Calculated properties

| Formula | Case | Functional | Remark | Result |
|---|---|---|---|---|
| interstitial O near the interface of GeO2 on Ge(001) | 1.2 Å into the Ge from interface 1, bonded to 2 Ge at charge 0, bonded to 2 Ge at charge -2 | r2SCAN meta-GGA | one site in one model; one charge is only metastable; its rebonding leaves an atom further out short of a bond; not converged with the cell's size; its depth differs with its charge; the same calculation in HSE06 missed its lab check | Et − Ev (0/-1), Ge 1.18 eV; Et − Ev (0/-2), Ge 0.72 eV; Et − Ev (-1/-2), Ge 0.27 eV |
| O vacancy close to the Ge(001)/HfO₂ interface | 1.1 Å into the amorphous HfO2 from interface 2, the lower (001) face of Ge against HfO2, at a site bonded to 1 Ge + 1 Hf | TASK | one site in one model; one charge is only metastable; includes a wider rearrangement of the stack; a nearby site is lower; a lower state of another sort isn't counted; not converged with the cell's size; the same calculation in HSE06 missed its lab check | Et − Ev (0/-1), Ge 2.08 eV; Et − Ev (0/-2), Ge 1.79 eV |
| a Ge vacancy near the interface of Al2O3 on Ge(001) | 3.3 Å into the Ge from interface 1, the upper (001) face of Ge against Al2O3, at a site bonded to 4 Ge | HISS | one site in one model; the defect moves or rebonds away from this site; its rebonding leaves an atom further out short of a bond; not converged with the cell's size; a charge may be bound only by the small cell; the same calculation in HSE06 missed its lab check | Et − Ev (-1/-2), Ge 0.79 eV |